Within r²SCAN, the (010) surface of Cs2Cd3S4 (Ibam) is found to have a VBM depth below vacuum of 4.97 eV.
monoclinic Ta16CsTe3Se5 (No. 8) was studied in r2SCAN+rVV10, where its ΔE$_f$ equals -0.44 eV/atom.
GdAgCd$_{10}$O$_8$S$_4$ (P1) was studied in HSE06, where its computed E$_{gap}$ equals 1.42 eV.
Within r²SCAN, Ga$_5$Al(BO$_3$)$_6$(10-14) surface (P-3) is found to have a surface formation energy of 0.90 J/m².